{"compound": "Ag₅Cu", "space_group": "Pmmm, #47", "method": "r²SCAN+SOC", "remark": "doubtful: it includes the strain energy of another functional's geometry", "enthalpy of formation [eV per atom]": 0.1}
{"compound": "Cs₃NbSeTe₃", "space_group": "R3m, #160", "method": "GGA-PBEsol", "enthalpy of formation [eV per atom]": -0.9}